Computed values

crystal  space group  case  method  remark  result  experimental value
Ga3YN4  R3m  -  revPBE0  -  calculated Eg^dir 3.248 eV  -
Ag2As  P4/nmm, #129  -  DFT-PBEsol  -  density of states N(E) averaged over approximately EF ± 0.2 eV 0.401 states/eV per atom; intraband plasma frequency ωp (isotropic average) 5.795 eV; basal-plane Drude plasma energy ħω_p 6.114 eV; ħω_p,c 5.099 eV; mean ρ0 × λ over crystal directions 11.74 10⁻¹⁶ Ω m²; ab-plane ρ × λ 10.88 10⁻¹⁶ Ω m²  -
SrYAg2  P4/mmm  -  optB88-vdW  -  ΔEf -0.35 eV/atom  -
CaAg2In  Fm-3m, #225  pressurized to 3 GPa  hybrid DFT (HSE06)  without LO-TO splitting  ω_max(Γ) 210 cm-1  -
Cs4KCuO2S  P4/mmm, #123  -  DFT-PBEsol  doubtful  hole effective mass (harmonic mean over directions) 2.013 mₑ  -
CaCuSn  P4/nmm  -  r2SCAN+rVV10  -  density of states N(E) averaged over approximately EF ± 0.2 eV 0.459 states/eV per atom  -
NaCuC2  P4/mmm, #123  (110) in-plane biaxial strain of -2%  DFT (r2SCAN)  -  total energy per atom referenced to zero strain 11.45 meV/atom; half-trace of the in-plane stress tensor (compression negative) -5.658 GPa  -
TaCu2Al  Fm-3m, #225  -  vdW-DF3-opt2  without LO-TO splitting  ω_max(Γ) 266 cm-1  -
titanium disulfide (TiS2)  Cm, #8  -  DFT (LDA)  -  density of states N(E) averaged over approximately EF ± 0.4 eV 0.649 states/eV per atom  -
Ta3Nb3Cd3Ag  Amm2  -  DFT (LDA)  -  density of states N(E) averaged over approximately EF ± 0.4 eV 0.644 states/eV per atom  -
Ga2PBi  I-42d, #122  -  MACE-MPA-0 (machine-learned potential)  without LO-TO splitting  ω_max(Γ) 316 cm-1  -
GeSi5  I-4m2, #119  -1% [110] uniaxial strain  Tersoff (force field)  -  total energy per atom referenced to zero strain 0.622 meV/atom; uniaxial stress (tension positive) -0.963 GPa  -
MgMoSe4  C2/c  +3% biaxial strain in the (010) plane  rVV10  -  volume 25.8 Å³/atom  -
MnCu2Al Heusler alloy  Fm-3m, #225  -  vdW-DF-C09  -  calculated E_gap 0.00 eV  band gap = 0 eV (Heusler, metallic, no gap)
CoPdAgIn  Pmmm, #47  -  DFT-PBEsol  doubtful: it relaxed to a cell whose proportions differ from the given one's by over 8%  volume 15.3 Å³/atom  -
Sr2SeH2  I4/mmm, #139  -  DFT (r2SCAN)  -  lattice parameter a 3.965 Å; c-axis length 12.88 Å; crystal density 4.200 g/cc; average distance from each atom to its closest neighbor 2.624 Å; smallest first-neighbour distance of selenium 3.322 Å; longest Se bond length in the first coordination shell 3.322 Å  -
MgGa2  Fd-3m, #227  -  LDA (VWN)  -  density of states N(E) averaged over approximately EF ± 0.2 eV 0.389 states/eV per atom  -
TlVOBr3Cl  P1, #1  -  rVV10  -  hole effective mass (harmonic mean over directions) 0.550 mₑ; GH 11.82 GPa; Young's modulus (Voigt–Reuss–Hill average) 29.84 GPa; Poisson's ratio νH in the Hill approximation 0.262  -
NaLiScMnSe4  P2/m, #10  -  DFT-PBEsol  -  bulk elastic modulus 48 GPa  -
Ga5PAs4  I-4m2, #119  -  r2SCAN+D4+SOC  -  ΔEf -0.46 eV/atom  -
SrCaPt3Zn  R3m, #160  -  MACE-MPA-0 (machine-learned potential)  without LO-TO splitting  ω_max(Γ) 201 cm-1  -
copper metavanadate (CuV2O6)  P-1, #2  -  DFT-PBEsol  -  calculated E_gap 0.53 eV  -
Al2AsSb  Pmn21  at 6 GPa  DFT-PBEsol  -  lowest Γ-point phonon frequency excluding acoustic modes (imaginary reported as negative) 14.32 cm-1; average lattice thermal conductivity at room temperature 12.58 W/m-K; mean phonon thermal conductivity κph at room temperature, excluding phonon-isotope scattering 12.66 W/m-K  -
YAlGe  P-62m, #189  -  OFR2  -  ΔEf -0.62 eV/atom  -